With r²SCAN+rVV10, we obtain for an O vacancy with 2 La in place of 2 Hf beside it near the interface of amorphous HfO2 on monolayer WS2 (d_int = 1.1 Å (in a-HfO2, from interface #1)) (remark: one site in one model; a metastable level in HSE06; a nearby site is lower; a lower state of another sort isn't counted; involves a charge at which the stack's own anions bond to each other; the same calculation in HSE06 missed its lab check) a (+2/+1) charge transition level above the VBM of monolayer WS2 of 0.20 eV.